DFT results

## Sr4PdPb (space group Pmn21), (100) surface, 10.7 Å film
vdW-DF-cx results
calculated bandgap: 0.0 eV

## ZrSnSr2O6 (space group No. 87)
HSE03 results
calculated bandgap: 5.6 eV

## rock-salt aluminium arsenide
LAK results
remark: doubtful
D(E) averaged from about 0.4 eV below to about 0.4 eV above EF: 0.289 states/eV per atom

## InNaF4 (11-20) (space group No. 166), 5.8 Å slab
DFT (LDA) results
CBM depth below vacuum: 5.0 eV